| compound | symmetry | theory | result |
|---|---|---|---|
| Al3CrO4(OH)4 | Pm | r²SCAN+rVV10 | maximum local magnetic moment 2.40 Bohr magnetons; magnetization 0.00 T; min(E_non-FM) − E_FM -3 meV per magnetic atom |
| Hf3TeSe5 | Cm | HSE06 hybrid DFT | calculated direct band gap 1.75 eV |
| C15 ZrV2 | - | DFT (PBE) | ΔH_f 0.0 eV/atom |
| Pb(OH)3 | P3 | r²SCAN+rVV10 | mass density 5.81 g/cm^3; ΔE vs. competing phases 33 meV/atom; crystal binding energy relative to isolated atoms 3.73 eV/atom |